Simulation summary

Ra3Sr3S2O4 [No. 2] by r²SCAN+D3(BJ) => formation energy -2.55 eV per atom